Computed values

formula & system & method & remark & stable charge state across the 4H-SiC band gap [e] \\
\hline
a Si dangling bond (backed by three C) with added OH near the interface of nitrided SiO2 on the polar faces of 4H-SiC & 0.7 Å into the 4H-SiC from interface 1, the Si face, (0001), of 4H-SiC against nitrided SiO2 & DFT-HSE06 & one site in one model; shallow levels aren't counted; a lower structure may be missing; its depth differs with its charge & 0.00 \\